We ran r2SCAN on neutral V_B in IrB (#194) (cell size N_atoms = 32) and found that its average outward displacement of the defect's nearest neighbors is -0.326 angstrom and its maximum host-atom displacement Δr_max is 0.326 angstrom. When neutral V_Ag in Rh2AgZn3 (#65) (cell size N_atoms = 24) is calculated with r2SCAN, the average outward displacement of the defect's nearest neighbors is -0.058 angstrom and the maximum host-atom displacement Δr_max is 0.245 angstrom.